Calculated properties

r²SCAN predicts that chalcopyrite ZnGeSb2(103) surface has a surface energy of 0.7 J/m².

r2SCAN+rVV10 predicts that Cs8CrO5(N3)3F(-111) surface (P1, #1) (NM calculation) (remark: perhaps lowered by a distortion) has a surface energy of 0.2 J/m².

r²SCAN predicts that BaTi18N18(001) surface (P4/mmm, #123) has a surface energy of 0.4 J/m².

r²SCAN gives the (110) surface of Ti4CoC2 (Cmcm) a surface energy of 2.6 J/m².

r2SCAN+rVV10 predicts that Cs10Rb2TiPb5Sn3S4(110) surface (P1, #1) has a surface energy of 0.2 J/m².

r²SCAN predicts that InMo3F12(100) surface (P2_1/c, #14) (remark: may be polar) has a surface energy of 0.9 J/m².

r2SCAN+rVV10 gives the (20-3) surface of CuFe2SnC2O4F12 (C2/c) (remark: may be polar) a surface energy of 0.5 J/m².

r²SCAN gives ZrRh4Ir(111) surface (P4/mmm, #123) a surface energy of 2.5 J/m².